First-principles data

Calculations on SrNiSi3 in I4mm with r2SCAN yield an E_f of -0.45 eV per atom.
Calculations on Ca1 K2 O6 Te2 in R-3m, No. 166 with r2SCAN yield an E_f of -1.83 eV per atom.
Calculations on C3 Ge1 Ti4 in R-3m, No. 166 with r2SCAN yield an E_f of -0.93 eV per atom.
Calculations on RaAuH2 in P4/mbm with r2SCAN yield an E_f of -0.41 eV per atom.
With r2SCAN, we obtain for As1 F6 Rb1 in R-3, No. 148 an E_f of -2.63 eV per atom.
With r2SCAN, we obtain for Al1 Ge1 Tc1 in C2/m, No. 12 an E_f of -0.42 eV per atom.
With HSE06+D3, we obtain for Al1 Na1 Se2 in I4/mcm, No. 140 an E_f of -1.20 eV per atom.
With r2SCAN, we obtain for C1 Nb1 in P63/mmc, No. 194 an E_f of -0.53 eV per atom. Experiment gives C1 Nb1 (cubic, Fm-3m) a formation enthalpy of -138.1 kJ/mol (298 K).
Calculations on 1T-TiSe2 in P-3m1 with r2SCAN yield an E_f of -1.30 eV per atom.
Calculations on B1 Br2 O3 Tl1 Zn2 in R3, No. 146 with r2SCAN yield an E_f of -1.68 eV per atom.
Calculations on Ge1 O4 Ti1 in P21212, No. 18 with PBEsol yield an E_f of -2.39 eV per atom.
With r2SCAN+rVV10, we obtain for RbAlSi2Te6 in P1 an E_f of -0.45 eV per atom.
With PBEsol, we obtain for Cu1 La1 Sn1 in P63mc, No. 186 an E_f of -0.60 eV per atom.
Calculations on Ce1 La2 O5 in R-3m, No. 166 (nonmagnetic calculation) with r2SCAN yield an E_f of -3.69 eV per atom.
With r2SCAN, we obtain for Bi2 Li1 in I4/mmm, No. 139 an E_f of -0.19 eV per atom.
Calculations on B1 SrTe with r2SCAN yield an E_f of -2.04 eV per atom.
Calculations on N2 Sn1 Sr1 in R-3m, No. 166 with r2SCAN yield an E_f of -0.40 eV per atom.
With r2SCAN, we obtain for gamma-Pb3V2O8 an E_f of -2.05 eV per atom. Experiment gives Pb3V2O8 (P21/c) a formation enthalpy of -1.893 eV/atom (298 K).
With r2SCAN, we obtain for Be2 C6 N6 Os1 in Immm, No. 71 an E_f of -0.19 eV per atom.
Calculations on Cl1 Sc1 Te1 in Cccm, No. 66 with r2SCAN+rVV10 yield an E_f of -1.87 eV per atom.
Calculations on C2 O4 Sn1 in C2/c, No. 15 with r2SCAN+rVV10 yield an E_f of -1.26 eV per atom.
With HSE06, we obtain for Be4 S5 Zn1 in Cmc21, No. 36 an E_f of -1.13 eV per atom.
Calculations on Ca1 O6 Sr1 Te2 in P-1, No. 2 with r2SCAN yield an E_f of -2.05 eV per atom.
Calculations on In1 Sb1 with r2SCAN+rVV10 yield an E_f of -0.20 eV per atom. Experimentally, In1 Sb1 (F-43m) has a formation enthalpy of -7.44 kcal/mol (298 K).
With r2SCAN+rVV10, we obtain for H2 O1 Sb4 Sr8 in I4/mmm, No. 139 an E_f of -1.44 eV per atom.
With HSE06+D3, we obtain for Hg1 I5 La1 in C2/m, No. 12 an E_f of -1.13 eV per atom.
Calculations on O11 P2 Si2 Zn2 in C2, No. 5 with r2SCAN yield an E_f of -2.46 eV per atom.
Calculations on Os1 Re1 in Pmma, No. 51 with r2SCAN yield an E_f of -0.10 eV per atom.
Calculations on ZnBeS2 in I-42d with r2SCAN yield an E_f of -1.09 eV per atom.
With r2SCAN+rVV10, we obtain for AgHgSBr in Pmma an E_f of -0.36 eV per atom.
Calculations on Cu4 In1 Li1 in F-43m, No. 216 with r2SCAN yield an E_f of -0.10 eV per atom.
With r2SCAN, we obtain for As2 H3 Nb1 O9 in Cc, No. 9 an E_f of -1.56 eV per atom.